DFT-PBEsol run on alpha-cristobalite SiO2 (101) surface carrying 4.9 × 10¹⁴ single silanols/cm², band of the O-H stretch of OH bonded to Si (one mode per cell) at the reacting site after the step Ru(chd)(CO)3 → Ru(chd)(CO)2* + CO (chd = 1,3-cyclohexadiene), cell area 1.6 nm² (remark: not checked against measurements; the product may have lower forms) finished: out-of-plane IR intensity per cell = 34 km/mol
DFT-PBEsol run on bare Ru(0001) surface, band of the bend of CH bonded to two C and Ru (the 2nd highest in wavenumber of 6 such; one mode per cell) at the reacting site after the step RuCp2 → C10H9Ru* + H* (RuCp2 dissociates at a C-H bond of a ring), cell area 1.0 nm² (remark: not checked against measurements; the product may have lower forms) finished: out-of-plane IR intensity per cell = 0.0 km/mol
DFT-PBEsol run on bare amorphous InGaZnO4, band of the rock of CH3 bonded to two Zn (mixed with the motion of the slab's own bonds; the lower in wavenumber of 2 such; one mode per cell) at the reacting site after the step AlMe2* → AlMe* + Me* (earlier: AlMe3 monomer dissociates at its bond to Me), 1.2 nm² cell (remark: not checked against measurements; one small patch, and a learned potential made the glass; the product may have lower forms) finished: out-of-plane IR intensity per cell = 0.1 km/mol
DFT-PBEsol run on Si(100)-(2×1), with one H on each dimer atom, band of the torsion of CH3 bonded to C (2 modes per cell) at the reacting site after the step Si-H* + Mo(NtBu)2(NMe2)2 → Si-Mo(NtBu)2(NMe2)* + HNMe2, 1.2 nm² cell (remark: not checked against measurements; the product may have lower forms; rough, from few k-points) finished: integrated IR absorption intensity per cell, summed over both in-plane polarisations = 1.6 km/mol
DFT-PBEsol run on hydroxylated monoclinic HfO2(-111) slab carrying 2.3 bridging and 2.3 terminal OH groups per square nanometer, band of the O-H stretch of hydrogen-bonded OH bonded to two Hf (one mode per cell) at the reacting site before the step O-H* + GaEt3 → O-GaEt2* + C2H6, cell area 1.3 nm² (remark: not checked against measurements) finished: out-of-plane IR intensity per cell = 47 km/mol
DFT-PBEsol run on β-Si3N4(0001) with 6.0 NH2 and 6.0 NH per nm², band of the Si-N stretch of NH2 bonded to Si (one mode per cell) at the reacting site after the step N-H* + SiH3(NiPr2) → N-SiH3* + HNiPr2, 1.5 nm² cell (remark: not checked against measurements; the product may have lower forms) finished: out-of-plane IR intensity per cell = 17 km/mol
DFT-PBEsol run on β-Ga2O3(010) with no adsorbed species, band of the Hf-O stretch of O bonded to two Ga and Hf (mixed with the Ga-O stretch of O bonded to two Ga and Hf; skeletal bend at Ga bonded to five O; one mode per cell) at the reacting site after the step HfCl4 → HfCl3* + Cl*, cell area 1.4 nm² (remark: not checked against measurements; other bonds also changed, which the equation doesn't show; the product may have lower forms; rough, from few k-points) finished: integrated IR absorption intensity per cell, summed over both in-plane polarisations = 560 km/mol
r2SCAN+rVV10 run on bare Mo(110) surface, band of the bend of NH bonded to two Mo and N (the higher in wavenumber of 2 such; one mode per cell) at the reacting site after the step N2H4 → NHNH2* + H* (N2H4 dissociates at a bond to H), cell area 1.1 nm² (remark: not checked against measurements; the product may have lower forms) finished: out-of-plane IR intensity per cell = 0.0 km/mol
DFT-PBEsol run on clean GaN(10-10), band of the symmetric Mo-N stretch of N bonded to three Ga and Mo (mixed with the Ga-N stretch of N bonded to three Ga and Mo; one mode per cell) at the reacting site after the step MoO2Cl2 → MoO2Cl* + Cl*, cell area 1.0 nm² (remark: not checked against measurements; the product may have lower forms; rough, from few k-points) finished: integrated IR absorption intensity per cell, summed over both in-plane polarisations = 1100 km/mol
r2SCAN+rVV10 run on bare Rh(111), band of the umbrella of CH3 bonded to O (one mode per cell) at the reacting site before the step OMe* → O* + CH3* (earlier: OMe is adsorbed alone), 1.0 nm² cell (remark: not checked against measurements) finished: out-of-plane IR intensity per cell = 0.1 km/mol